optB86b-vdW on r²SCAN geometries predicts that Co diffusing by the vacancy mechanism in dinickel silicide (Ni2Si) in Pnma, No. 62 (on Ni's site, paired with a vacancy of Ni, axes b < a < c) has a transition-state cobalt magnetic moment of 0 μ_B. r²SCAN molecular dynamics gives the recoil ejection of Si(OH) from the surface of amorphous SiO2 with 1.4 free OH groups per nm² (kick along the outward normal to the group Si(OH) as a whole, which has 3 Si-O bonds to the surface and whose Si lies 1.05 Å below the highest atom, 1.45 nm² cell at 0 K, one trajectory after a recoil of 20.29 eV, the departing fragment being the kicked atoms with any ligands that hung on them, less any that have broken away) (remark: a learned potential made the glass) a restoring force acting on the outgoing fragment, t = 5.77 fs of 6.34 eV/Å, a restoring force acting on the outgoing fragment, t = 11.57 fs of 8.19 eV/Å, a restoring force acting on the outgoing fragment, t = 18.46 fs of 8.71 eV/Å, a restoring force acting on the outgoing fragment, t = 27.92 fs of 8.58 eV/Å, a restoring force acting on the outgoing fragment, t = 39.55 fs of 2.50 eV/Å and a restoring force acting on the outgoing fragment, t = 57.46 fs of 4.88 eV/Å. HSE06 (partly with r²SCAN force constants) + T-matrix and Boltzmann transport gives Sr on Ga's site in ZnInGaO4 in R3m (ordered model, charge -1, no free-carrier scattering, 1e20 defects/cm³) (remark: the same calculation in r2SCAN missed its lab check on dopants that give free carriers; the defect's scattering is probably a little low; the real, disordered material conducts heat much less well) a ⟨τph-def⁻¹⟩ at 0.5 THz of 0.022 ns⁻¹, a ⟨τph-def⁻¹⟩ at 1 THz of 0.41 ns⁻¹, a ⟨τph-def⁻¹⟩ at 1.5 THz of 3.3 ns⁻¹, a ⟨τph-def⁻¹⟩ at 2 THz of 64 ns⁻¹, a ⟨τph-def⁻¹⟩ at 3 THz of 73 ns⁻¹ and a ⟨τph-def⁻¹⟩ at 4 THz of 73 ns⁻¹. rev-vdW-DF2 gives an ordered monolayer of the phosphonic acid C12H27O3P (R-PO(OH)2 → RPO3H* + H*, R = dodecyl, H* on a surface anion) on clean (10-10) facet of AlN (2.59 molecules per nm², 2 per cell) (remark: this kind of calculation missed its lab check; such tilts were far too large; protons moved, so the layer isn't quite the equation's product) an average angle between the molecular tails and the surface normal of 62.5 °. TASK on r²SCAN geometries gives O-substituted AlN (P63mc, N-site dopant fraction 2.78%, dopant concentration 1.3×10²¹ cm⁻³) (periodic array of neutral dopants, at the undoped r2SCAN lattice, no spin-orbit coupling) (remark: not checked against measurements) a doping-induced shift of the lowest level of the split conduction band edge of -0.324 eV, a spectral weight of the lowest level formed by splitting of the conduction band edge Ec of 89 %, an energy of the second-lowest split conduction-band-edge level in the doped crystal relative to the undoped edge of 0.998 eV and a spectral weight of the second-lowest level of the split conduction band edge of 10 %. DFT-r2SCAN gives a Ga atom (neighbours O at 1.84, 1.84, 1.88 and 2.11 Å; H at 1.90 Å; nearest metal Zn at 2.94 Å; 1.9 Å from the defect) at an O vacancy holding one H (charge 0; as H on metal; the missing O was bonded to 1 In, 1 Ga and 2 Zn; nearest metals In at 1.6 Å, Zn at 2.3 Å, Zn at 2.4 Å, Ga at 2.4 Å and Ga at 3.5 Å) in amorphous In-Ga-Zn oxide (In:Ga:Zn = 1:1:2) (remark: not checked against measurements; a learned potential made the glass; this method's Ga and In couplings were 30 to 70% too small in two measured radicals; the isotropic part lacks core polarization; this form is never the stable one in HSE06) an A_iso(⁶⁹Ga) of 94.0 MHz, a smallest-magnitude principal value of the ⁶⁹Ga hyperfine tensor of 79.0 MHz, a ⁶⁹Ga hyperfine tensor eigenvalue of second-largest magnitude of 81.0 MHz and a principal ⁶⁹Ga HFCC (largest in magnitude) of 121 MHz. DFT-r2SCAN predicts that Fe migration by the vacancy mechanism in ScAl in Pm-3m (on Al's site, paired with a vacancy of Al) has a QB(Fe, TS) from Bader charge analysis of -1.55 e, a transition-state iron magnetic moment of 2.20 μ_B, a relaxation volume at the saddle point of 4.3 Å3, a shortest Fe–Sc separation in the transition-state geometry of 2.75 Å and a shortest Fe–Al separation in the transition-state geometry of 3.04 Å. optB88-vdW//rev-vdW-DF2 predicts that the reaction 5 MoF5(g) + 34/3 SiH3CH3(g) → Mo5Si3(s) + 25/3 SiF3CH3(g) + 31/2 H2(g) + 3 CH4(g) (remark: this method missed its lab check, putting depositions too far uphill) has an electronic energy change of the reaction, ΔE of -34.12 eV, a free energy of reaction, ΔGr, at 200 °C and a partial pressure of 1 bar for each gas of -38.07 eV, a free energy of reaction, ΔGr, at 300 °C and a partial pressure of 1 bar for each gas of -38.85 eV and a free energy of reaction, ΔGr, at 400 °C and a partial pressure of 1 bar for each gas of -39.66 eV. r²SCAN+rVV10 on rescaled r²SCAN geometries predicts that I trapped at a vacancy of C in TiC in Fm-3m (I next to 6 Ti and 12 C, including the vacancy's formation, I taken from HI with release of H2, removed C referred to the pure element) (remark: not checked against measurements; the small cell strains the trapped impurity, raising its energy) has a solution energy E_sol excluding zero-point energy of 6.50 eV and a dissolution energy with r2SCAN zero-point correction of 6.54 eV. r²SCAN on r²SCAN+rVV10 geometries predicts that a surface Hf atom (bonded to 5 O, and to F of the adsorbate; 0.8 Å below the adsorbate-free surface's top heavy atom) beside intact adsorbed XeF2 on pristine (001) facet of m-HfO2 (coverage 0.95 per nm²) (remark: the surface is metastable, as it has a lower form; at best metastable, as a reacted form is lower) has a ground-state Bader charge of Hf of 2.62 e and a net Bader charge of the core-ionized hafnium atom, core-hole charge included of 2.76 e. ωB97M-V/SMD//B3LYP-D4 predicts that the first intermediate in the aqueous cleavage of the Si-O bond of SiF3-OGa(OH)2(H2O) (a cluster model of a silicate of Ga) by water (helped by H3PO4) (3 further explicit waters, etchant at 1 mol/L, associative path; at this point: adduct) has a Si(central)–O(leaving) Wiberg index of 0.77, an IAO atomic charge at the Si centre of 2.01 e and an IAO charge on the leaving O of -1.00 e. r²SCAN+rVV10 gives a fluorinated bixbyite Y2O3(111) slab with 3.1 F_bridge per nm² plus 1.0 adsorbed HF per nm² (1.94 nm² cell) (remark: from a provisional projection) a mean ICOHP per F–Y bond, added F with 3 Y neighbours of -2.22 eV and a mean ICOBI per F–Y bond, added F with 3 Y neighbours of 0.24. LAK on r²SCAN geometries predicts that an O atom (bonded to 4 In; 3.00 Å from the defect) at an O vacancy (charge +2; the missing O was bonded to 3 In; nearest metals In at 2.1 Å, In at 2.1 Å, In at 2.7 Å, Zn at 3.0 Å and In at 3.8 Å) in amorphous ternary oxide containing indium and zinc in a mole ratio of 5 to 1 (remark: such values missed their lab check; a learned potential made the glass) has a ¹⁷O quadrupolar coupling constant C_Q of 2.47 MHz. r²SCAN+rVV10 gives the reaction Cu(NH3)* + Br* → Cu vacancy + CuBr(NH3)(g) at a top Cu atom (originally bonded to 3 Br) on CuBr(110) (1.78 nm² cell) (remark: not checked against measurements; the whole slab distorted, so it may not be the real surface) a desorption energy of the volatile etch product of 1.79 eV. DFT-r2SCAN gives wurtzite GaN co-doped with Sr (12.5% of cation sites) and Zr (12.5% of cation sites) (stress-free, one quasi-random Ga36Sr6Zr6N48 cell, lowest unconstrained path found for polarization reversal in 48 formula units) (remark: not checked against measurements) a ferroelectric switching barrier of 65.2 meV per formula unit. harmonic transition-state theory on RPBE//rev-vdW-DF2 gives the reaction HfHCpCl2* → HfHCl2* + (Cp)* on Hf/N-terminated HfN(100) (remark: DFT didn't follow the whole path) a log10 of the rate constant of the forward reaction in s⁻¹ at 200 °C of -2.7, a log10 of the rate constant of the forward reaction in s⁻¹ at 300 °C of 0.1, a log10 of the rate constant of the forward reaction in s⁻¹ at 400 °C of 2.1 and a log10 of the reverse reaction rate per site in s⁻¹ at unit coverages and 300 °C of 6.1.